Simulation summary

## CuNbO3 [P21/c], +2% (001) biaxial strain
HSE06 results
photon energy at which the absorption coefficient reaches 10 μm⁻¹: 2.317 eV
spectral reflectance at 589 nm: 28.91 %
refractive index n (λ = 589 nm): 3.324
Im(ñ) at 589 nm: 0.083
refractive index n (λ = 193 nm): 2.602
Im(ñ) at 193 nm: 1.266

## Al5InP2As4 [P3m1]
revTPSS results
photon energy at which the absorption coefficient reaches 10 μm⁻¹: 2.742 eV
spectral reflectance at 589 nm: 31.24 %
refractive index n (λ = 589 nm): 3.532
Im(ñ) at 589 nm: 0.085
refractive index n (λ = 193 nm): 1.245
Im(ñ) at 193 nm: 2.677

## MgCd3SeTe3 [P3m1], -3.6% (0001) biaxial strain
PBEsol results
photon energy at which the absorption coefficient reaches 10 μm⁻¹: 2.495 eV
spectral reflectance at 589 nm: 26.96 %
refractive index n (λ = 589 nm): 3.120
Im(ñ) at 589 nm: 0.336
refractive index n (λ = 193 nm): 1.469
Im(ñ) at 193 nm: 2.184

## K2TiBr4I2 [C2/m]
MVS results
photon energy at which the absorption coefficient reaches 10 μm⁻¹: 1.814 eV
spectral reflectance at 589 nm: 17.89 %
refractive index n (λ = 589 nm): 1.950
Im(ñ) at 589 nm: 0.892
refractive index n (λ = 193 nm): 1.409
Im(ñ) at 193 nm: 0.373

## SnSiO3 [Cmcm]
MGGAC results
photon energy at which the absorption coefficient reaches 10 μm⁻¹: 0.850 eV
spectral reflectance at 589 nm: 6.209 %
refractive index n (λ = 589 nm): 1.214
Im(ñ) at 589 nm: 0.525
refractive index n (λ = 193 nm): 1.954
Im(ñ) at 193 nm: 0.910

## double perovskite Sr2AlTaO6 [Fm-3m], +1.5% (110) biaxial strain, out-of-plane dimension fixed
PBEsol results
photon energy at which the absorption coefficient reaches 10 μm⁻¹: 4.304 eV
spectral reflectance at 589 nm: 14.91 %
refractive index n (λ = 589 nm): 2.258
Im(ñ) at 589 nm: 0.000
refractive index n (λ = 193 nm): 2.012
Im(ñ) at 193 nm: 0.669

## In3GaAs3P [Cm]
M06-2X results
photon energy at which the absorption coefficient reaches 10 μm⁻¹: 3.699 eV
spectral reflectance at 589 nm: 21.82 %
refractive index n (λ = 589 nm): 2.753
Im(ñ) at 589 nm: 0.000
refractive index n (λ = 193 nm): 3.323
Im(ñ) at 193 nm: 1.420

## CdNb2O6 [C2/m]
TASK results
photon energy at which the absorption coefficient reaches 10 μm⁻¹: 5.047 eV
spectral reflectance at 589 nm: 12.44 %
refractive index n (λ = 589 nm): 2.090
Im(ñ) at 589 nm: 0.000
refractive index n (λ = 193 nm): 2.291
Im(ñ) at 193 nm: 1.401